Computed values

At the SevenNet-l3i5+D3(BJ) (machine-learned potential) level, rhombohedral ScAl$_{2}$CNO (R$\bar{3}$m, no. 166) (under uniaxial strain of +3% in the [11$\bar{2}$0] direction, other dimensions fixed) (remark: without LO-TO splitting) shows a highest phonon wavenumber at q = 0 (without LO–TO splitting) of 717 cm-1.
According to r2SCAN meta-GGA, orthorhombic HfWAu$_{8}$ (Cmmm, no. 65) (remark: without LO-TO splitting) has a highest phonon wavenumber at q = 0 (without LO–TO splitting) of 165 cm-1.
According to r2SCAN meta-GGA, PbGe2Te3 (Cm) (remark: without LO-TO splitting) has a highest phonon wavenumber at q = 0 (without LO–TO splitting) of 156 cm-1.
At the DFT (PBEsol) level, orthorhombic YC (Cmcm, no. 63) (with the lattice vectors of YB) (remark: without LO-TO splitting) shows a highest phonon wavenumber at q = 0 (without LO–TO splitting) of 526 cm-1.
According to DFT (PBEsol), Ba4Y3LuO10 (Cm) (-1% biaxial strain in the (010) plane) (remark: without LO-TO splitting) has a highest phonon wavenumber at q = 0 (without LO–TO splitting) of 666 cm-1.
According to r2SCAN meta-GGA, rhombohedral Al$_{4}$P$_{2}$AsSb (R3m, no. 160) (+1.5% equibiaxial strain in (0001)) (remark: without LO-TO splitting) has a highest phonon wavenumber at q = 0 (without LO–TO splitting) of 435 cm-1.
According to HSE06 hybrid DFT, rhombohedral Y$_{2}$B (R$\bar{3}$m, no. 166) (remark: without LO-TO splitting) has a highest phonon wavenumber at q = 0 (without LO–TO splitting) of 450 cm-1.
According to MACE-MPA-0 (machine-learned potential), rhombohedral Pb$_{4}$CdSTe$_{4}$ (R$\bar{3}$m, no. 166) (under uniaxial strain of +3% in the [1$\bar{1}$00] direction, other dimensions fixed) (remark: without LO-TO splitting) has a highest phonon wavenumber at q = 0 (without LO–TO splitting) of 205 cm-1.